harmonic transition-state theory on r²SCAN+rVV10//rev-vdW-DF2 predicts that the reaction CH3CHCH2* → CH2CHCH2* + H* on Si-terminated PtSi(011) (axes b < a < c) precovered with 15.8 Si per nm² (supercell area of 1.58 nm²) (remark: the same calculation in rev-vdW-DF2 missed its lab check on clean surfaces' barriers; the surface itself rearranges; the barrier may be too high, as the path starts above the reactants' lowest state; the search may have missed a lower arrangement of the layer) has a log10 of the forward rate constant in s⁻¹ (200 °C) of -7.4, a log10 of the forward rate constant in s⁻¹ (300 °C) of -3.7 and a log10 of the forward rate constant in s⁻¹ (400 °C) of -1.1.